Simulation summary

| crystal | space group | system | method | remark | result |
|---|---|---|---|---|---|
| scheelite-type CaSeO4 | - | Mg substitutional on Ca, chemical potentials set by the host's decomposition products | r2SCAN with HSE06 band edges | further charges may be stable | formation energy with Fermi level at valence band top (charge +1) 0.20 eV |
| tetragonal GaHg2CuS4 | I-4 | Mn substitutional on Cu, in the growth limit that most favours this defect | r2SCAN with HSE06 band edges | further charges may be stable | formation energy with Fermi level at valence band top (charge +1) -0.67 eV |
| orthorhombic Sn2OCN2 | Pccn | Mn substitutional on Sn, chemical potentials set by the host's decomposition products | r2SCAN with HSE06 band edges | - | formation energy with Fermi level at valence band top (charge +1) 0.64 eV; formation energy with Fermi level at valence band top (charge 0) 0.86 eV |
| α-V2Zn2O7 | - | Si substitutional on vanadium, in the growth limit that most favours this defect | r2SCAN with HSE06 band edges | - | formation energy with Fermi level at valence band top (charge +2) 0.81 eV; formation energy with Fermi level at valence band top (charge 0) 2.14 eV; formation energy with Fermi level at valence band top (charge -1) 3.32 eV |
| Ca2LaNbO6 | R3 | Ti on Nb's site, in the growth that favours it most | r2SCAN with HSE06 band edges | - | formation energy with Fermi level at valence band top (charge +2) 0.21 eV; formation energy with Fermi level at valence band top (charge 0) 1.65 eV; formation energy with Fermi level at valence band top (charge -1) 2.96 eV |
| cubic Sr3BaF8 | Pm-3m | S substitutional on F, in the growth limit that most favours this defect | r2SCAN with HSE06 band edges | further charges may be stable | formation energy with Fermi level at valence band top (charge +1) -0.23 eV |
| monoclinic TaMgLaSrO6 | Pc | Co substitutional on Mg, in the growth limit that most favours this defect | r2SCAN with HSE06 band edges | further charges may be stable | formation energy with Fermi level at valence band top (charge 0) 0.20 eV |
| Bi12TiO20 | I23 | Ti on Bi's site, in the growth that favours it most | r2SCAN with HSE06 band edges | further charges may be stable | formation energy with Fermi level at valence band top (charge +1) -0.91 eV |